gaseous PCl2Br, name: bromodichlorophosphine by ωB97X-D3(BJ) => P-Cl distance (center to ligand) 2.039 Å, P-Br distance 2.209 Å, Br-P-Cl angle 100 degrees, Cl-P-Cl angle 100 degrees
gaseous PCl2(SH)⁺, doublet, cation of: dichloro(sulfanyl)phosphine by ωB97X-D3(BJ) => P-Cl distance (center to ligand) 1.957 Å, P-S distance 2.027 Å, Cl-P-Cl angle 111 degrees, smallest Cl-P-S angle 107 degrees, largest Cl-P-S angle 114 degrees
gaseous PCl2(hmds), hmds: bis(trimethylsilyl)amido by PBE0-D3(BJ) => P-Cl distance (centre to ligand) 2.095 Å, P-N distance (centre to ligand) 1.660 Å, intrinsic atomic orbital charge on the central P 0.81 e, Bader charge on the central P 1.79 e